- Co1 Cs2 Ni2 S4 (#69): MACE-MPA-0 (machine-learned potential) (remark: doubtful: it relaxed to a cell whose proportions differ from the given one's by over 8%) isotropic shear modulus μ (Hill approximation) 10.82 GPa, Young's modulus (Voigt–Reuss–Hill average) 27.89 GPa, Γ-point frequency of the computational cell's topmost phonon branch 349.4 cm-1, Poisson's ratio (Voigt–Reuss–Hill average) 0.289, polycrystalline P-wave velocity 3.046 km/s, isotropic aggregate VS 1.659 km/s